Calculated properties

At the optB88-vdW level, PtSn2Se6 (space group P-31m, #162) (remark: without LO-TO splitting) shows a highest-frequency Γ mode without LO–TO splitting of 222 cm^-1.

According to DFT (PBEsol), CaMg6Y2 (space group P6/mmm) (remark: without LO-TO splitting) has a highest-frequency Γ mode without LO–TO splitting of 251 cm^-1.

According to MACE-MPA-0 (machine-learned potential), Ba4SbTe2Cl (space group I4/mmm) (remark: without LO-TO splitting) has a highest-frequency Γ mode without LO–TO splitting of 113 cm^-1.

At the MACE-MPA-0 (machine-learned potential) level, CuPdSc (space group Cmcm, #63) (remark: without LO-TO splitting) shows a highest-frequency Γ mode without LO–TO splitting of 205 cm^-1.

According to r2SCAN meta-GGA, InAu8 (space group C2/m, #12) (remark: without LO-TO splitting) has a highest-frequency Γ mode without LO–TO splitting of 133 cm^-1.

According to DFT (PBEsol), GeSi3C (space group R-3m, #166) (remark: without LO-TO splitting) has a highest-frequency Γ mode without LO–TO splitting of 907 cm^-1.

At the DFT (PBEsol) level, Ni3Pt3Ir (space group R-3, #148) (remark: without LO-TO splitting) shows a highest-frequency Γ mode without LO–TO splitting of 251 cm^-1.

At the DFT (PBEsol) level, GaV4MgC2 (space group P-6m2, #187) (remark: without LO-TO splitting) shows a highest-frequency Γ mode without LO–TO splitting of 725 cm^-1.